initially bare Ru(0001), then modified (added O: 7.9 per nm²), recoil ejection of O from the surface, kick along the outward normal to the O atom, which has 3 O-Ru bonds to the surface and is outermost, 0.76 nm² cell at 0 K, one trajectory after a recoil of 5.819 eV | r²SCAN molecular dynamics | atomic-sphere magnetic moment of the O at t = 6.74 fs 0.00 μ_B | atomic-sphere magnetic moment of the O at t = 15.64 fs 0.95 μ_B | atomic-sphere magnetic moment of the O at t = 29.13 fs 1.28 μ_B | atomic-sphere magnetic moment of the O at t = 43.7 fs 1.41 μ_B | atomic-sphere magnetic moment of the O at t = 67.7 fs 1.49 μ_B